DFT results

Calculations on the sodium tantalum oxide NaTaO<sub>2</sub> [No. 194] with a calculation of effective masses (r2SCAN on HSE06's structure, without spin-orbit coupling) yield a m<sub>h</sub>* along the lightest direction of 0.62 m_e, a largest principal effective mass of holes of 0.95 m_e, a m*<sub>DOS</sub>,h of 0.70 m_e, a splitting between the top two valence bands at the VBM of 0.68 eV and a minimum energy spacing between the highest and second-highest valence bands near the band edge of 0.43 eV.
With a calculation of effective masses (r2SCAN on HSE06's structure, without spin-orbit coupling), we obtain for wurtz-stannite Cu<sub>2</sub>HgSiS<sub>4</sub> a m<sub>h</sub>* along the lightest direction of 0.61 m_e, a largest principal effective mass of holes of 2.82 m_e, a splitting between the top two valence bands at the VBM of 0.11 eV, a minimum interband spacing to the next-higher band over near-edge electron states of 0.50 eV, a minimum energy spacing between the highest and second-highest valence bands near the band edge of 0.05 eV and a mean m* of the heavier charge carrier (r²SCAN) of 1.21 m_e.
Calculations on double perovskite Ba<sub>2</sub>YSbO<sub>6</sub> with a calculation of effective masses (r2SCAN on HSE06's structure, without spin-orbit coupling) yield a m<sub>h</sub>* along the lightest direction of 2.18 m_e, a largest principal effective mass of holes of 2.18 m_e, a splitting between the top two valence bands at the VBM of 0.00 eV, a minimum interband spacing to the next-higher band over near-edge electron states of 0.38 eV, a minimum energy spacing between the highest and second-highest valence bands near the band edge of 0.00 eV and an energy separation between the CBM and the opposite-spin conduction band edge of 0.00 eV.
Calculations on cesium oxide [No. 164] with a calculation of effective masses (r2SCAN on HSE06+D3's structure, without spin-orbit coupling) yield a m<sub>h</sub>* along the lightest direction of 1.18 m_e, a largest principal effective mass of holes of 1.82 m_e, a splitting between the top two valence bands at the VBM of 0.45 eV, a minimum interband spacing to the next-higher band over near-edge electron states of 1.80 eV, a minimum energy spacing between the highest and second-highest valence bands near the band edge of 0.19 eV and a mean m* of the heavier charge carrier (r²SCAN) of 1.54 m_e.
Calculations on SiSbH [No. 36] with a calculation of effective masses (r2SCAN on HSE06+D3's structure, without spin-orbit coupling) yield a m<sub>h</sub>* along the lightest direction of 0.33 m_e, a largest principal effective mass of holes of 0.48 m_e, a splitting between the top two valence bands at the VBM of 0.24 eV, a minimum interband spacing to the next-higher band over near-edge electron states of 1.36 eV and a minimum energy spacing between the highest and second-highest valence bands near the band edge of 0.00 eV.
With a calculation of effective masses (r2SCAN on HSE06's structure, without spin-orbit coupling), we obtain for cubic strontium stannate [No. 221] a m<sub>h</sub>* along the lightest direction of 1.87 m_e, a largest principal effective mass of holes of 1.87 m_e, a splitting between the top two valence bands at the VBM of 0.00 eV, a minimum interband spacing to the next-higher band over near-edge electron states of 3.54 eV and a minimum energy spacing between the highest and second-highest valence bands near the band edge of 0.00 eV.
Calculations on Li<sub>2</sub>BeSbH [No. 156] with a calculation of effective masses (r2SCAN on HSE06's structure, without spin-orbit coupling) yield a m<sub>h</sub>* along the lightest direction of 0.23 m_e, a largest principal effective mass of holes of 10.68 m_e, a splitting between the top two valence bands at the VBM of 0.00 eV, a minimum interband spacing to the next-higher band over near-edge electron states of 3.49 eV and a minimum energy spacing between the highest and second-highest valence bands near the band edge of 0.00 eV.
With a calculation of effective masses (r2SCAN on HSE06+D3's structure, without spin-orbit coupling), we obtain for zinc indium sulfide [No. 160] a m<sub>h</sub>* along the lightest direction of 0.55 m_e, a splitting between the top two valence bands at the VBM of 0.00 eV, a minimum interband spacing to the next-higher band over near-edge electron states of 0.38 eV and a minimum energy spacing between the highest and second-highest valence bands near the band edge of 0.00 eV.